Simulation summary

Sc2HfNbGe2 (space group P-4m2) was studied in r²SCAN, where its near-Fermi-level density of states (DOS, window half-width ≈ 0.4 eV) equals 0.643 states/eV per atom.